CCCHO* dissociation to CHCC* + O* at the (111) surface of molybdenum; rev-vdW-DF2 (remark: this method missed its lab check); activation energy from the adsorbed reactant 0.48 eV
the reaction AlH3(N(CH3)3)* → AlH2(N(CH3)3)* + H* on Ru(0001); r²SCAN+rVV10//rev-vdW-DF2 (remark: the same calculation in rev-vdW-DF2 missed its lab check; it probably has a faster way to split); activation energy from the adsorbed reactant 0.11 eV; saddle-point energy with respect to the gaseous reactant -4.65 eV
reaction Ir(EtCp)(CO)* → Ir(EtCp)* + CO* on Ir(111); optB88-vdW//rev-vdW-DF2 (remark: the same calculation in rev-vdW-DF2 missed its lab check); activation energy from the adsorbed reactant 0.05 eV
CH₂CC(ads) → CHCC(ads) + H(ads) on Al-terminated RuAl(100); optB88-vdW//rev-vdW-DF2 (remark: the same calculation in rev-vdW-DF2 missed its lab check); activation energy from the adsorbed reactant 1.41 eV